Calculated properties

Crystal	Symmetry	Case	Theory	Remark	Result
TiO$_2$:Gd,F (rutile, 1 Gd_Ti + 1 F_O in 16 f.u.)	-	lowest arrangement found, stress-free, space group Cm, the ideal rutile cell's axes a ≤ b	DFT (LDA)	not checked against measurements; the rutile cell can't hold a distortion that may lower it; the cell is polar, so this may be a frozen ferroelectric's response; undoped rutile TiO2 comes out much too soft; includes local shifts around the defects	ionic polarization from formal charges 7.7 μC/cm²
amorphous Ga-Zn oxide (Ga:Zn = 2:1)	-	O atom (bonded to 2 Ga and 1 Zn; 3.85 Å from the defect) at an O vacancy (charge +2; the missing O was bonded to 2 Ga and 1 Zn; nearest metals Ga at 1.9 Å, Ga at 2.2 Å, Zn at 2.5 Å, Ga at 3.4 Å and Ga at 3.5 Å)	HSE06 on r²SCAN geometries	such values missed their lab check; a learned potential made the glass	quadrupole coupling C_Q of ¹⁷O 5.35 MHz
h-BN	P6$_3$/mmc	carbon incorporated on the boron sublattice next to silicon incorporated on the boron sublattice, at the measured lattice, charge +1, spin 1/2, about C1 symmetry, nucleus: N with 2 B at 1.41 to 1.44 Å and 1 Si at 1.68 Å, 1.68 Å from the atom with the most spin	r²SCAN on HSE06 geometries	in a test radical the isotropic part was over 25% off the all-electron value	isotropic ¹⁴N hyperfine coupling a 18.4 MHz; axial ¹⁴N hyperfine coupling b (A∥ = a + 2b) 3.74 MHz
a-InGaZnO (In:Ga:Zn = 3:1:1)	-	H atom (neighbours Zn at 1.76 Å (which has 3 O), In at 1.91 Å (5 O), In at 2.01 Å (5 O); nearest O at 2.49 and 2.57 Å) at an O vacancy with one H 3.6 Å away (charge -1; as H on metal; the missing O was bonded to 2 In and 1 Zn; the metals nearest to the vacant site are In at 1.6 Å, In at 2.1 Å, In at 2.2 Å, Zn at 2.6 Å and Zn at 3.1 Å)	LAK on r²SCAN geometries	such values missed their lab check, which had only other elements; a learned potential made the glass; it may ionize in a larger cell; metals trap two of the electrons, and in HSE06 such forms are almost never as stable as charge +1	quadrupole coupling C_Q of ²H -0.049 MHz; field-gradient asymmetry η 0.14
outward transport of carbon atoms at the ZrSi$_2$ (021) facet terminated by silicon	-	axes c < a < b, 1.6 C atoms/nm², from its most stable site 2.58 to 5.16 Å deep to that up to 2.58 Å deep	rev-vdW-DF2 + harmonic transition-state theory	not checked against measurements	log10 of the rate constant in s⁻¹ (200 °C) 4.4; log10 of the rate constant in s⁻¹ (300 °C) 5.9; log10 of the rate constant in s⁻¹ (400 °C) 7.0
monoclinic HfO2	P21/c	Sc on Hf's site next to Sc on Hf's site, charge -1, spin 1/2, about C1 symmetry, nucleus: Sc with 7 O at 2.06 to 2.26 Å, part of the defect, 2.14 Å from the atom with the most spin	PBEsol on HSE06 geometries	not checked against measurements; this charge is never the stable one	quadrupole coupling eQVzz/h of ⁴⁵Sc -5.10 MHz
α-cristobalite SiO2(101) with 4.9 F per nm²	-	ligand transfer F* + HBr → Br* + HF, which hands Br to a top Si atom (originally bonded to 3 O and 1 F), 1.63 nm² cell	transition-state theory on r²SCAN+rVV10	this method missed its lab check on barriers	log10 of the rate of crossing the barrier in s⁻¹ (from the gas at 1 Torr, per free site, 150 °C) -16.4; log10 of the rate of crossing the barrier in s⁻¹ (from the gas at 1 Torr, per free site, 250 °C) -12.7; log10 of the rate of crossing the barrier in s⁻¹ (from the gas at 1 Torr, per free site, 350 °C) -10.3; log10 of the rate constant of crossing the barrier in s⁻¹ (from the adsorbed state, 150 °C) -9.8; log10 of the rate constant of crossing the barrier in s⁻¹ (from the adsorbed state, 250 °C) -5.8; log10 of the rate constant of crossing the barrier in s⁻¹ (from the adsorbed state, 350 °C) -3.1
aqueous conversion of [Cd(C2H7O7P2)(H2O)4]⁺ (octahedral, singlet, ligand bound by 1 alcohol OH and 1 phosphoryl O, protonated at coordinated alcohol O and phosphoryl O ×3) to [Cd(C2H7O7P2)(H2O)3]⁺ (octahedral, singlet, ligand bound by 1 alcohol OH and 2 phosphoryl O, protonated at coordinated alcohol O and phosphoryl O ×3)	-	balanced by liquid water; ligand, in any protonation state: 1-hydroxyethane-1,1-diphosphonate	ωB97M-V/SMD//B3LYP-D4 with no outer waters	not checked against measurements	standard Gibbs energy change at 25 °C -3.0 kJ/mol
Ge	Fd-3m	ordered alloy with Mg on 1 of 16 Ge sites, neutral Ge15Mg cell of symmetry F-43m, in tension along [111], other stresses relaxed	DFT (r2SCAN)	-	distance between the Ge-Ge neighbours that the load stretches most (at 12.5% tensile strain) 2.768 Å; distance between the Ge-Ge neighbours that the load stretches most (at 15% tensile strain) 2.861 Å; distance between the Ge-Ge neighbours that the load stretches most (at 17.5% tensile strain) 2.980 Å; distance between the Ge-Ge neighbours that the load stretches most (at 20% tensile strain) 3.133 Å
S at the coincidence interface between Ru(0001) and bilayer graphene	-	one solute atom per 0.82 nm², matched at 13:16 surface cells, rotated by 13.9°, graphene strained by -1% and -1%	r²SCAN+rVV10	not checked against measurements; an idealized interface, with no sites tried inside the graphene	segregation energy from a substitutional site in bulk Ru (negative if bound) (most stable site) -2.63 eV
HfZrO$_4$	Cmmm	palladium at an interstitial site, with the pure elements as reservoirs	hybrid DFT (HSE06)	a lower state may be missing; a hybrid suits this metal reservoir poorly; not checked against measurements	formation energy with Fermi level in mid gap 3.37 eV; most stable charge with Fermi level in mid gap 1 e; formation energy with Fermi level at valence band top (charge +4) -4.86 eV; formation energy with Fermi level at valence band top (charge +3) -3.55 eV; formation energy with Fermi level at valence band top (charge +2) -1.90 eV; formation energy with Fermi level at valence band top (charge +1) 0.69 eV
otherwise H-passivated (110) surface of Si	-	band of the scissor of SiH2 bonded to Cl and Ge (one mode per cell) at the reacting site after the step SiH2Cl2(g) → SiH2Cl* + Cl* (at two bonded surface atoms (bare Si and bare Ge)), 1.3 nm² cell	rev-vdW-DF2	the product may have lower forms	harmonic wavenumber 893 cm-1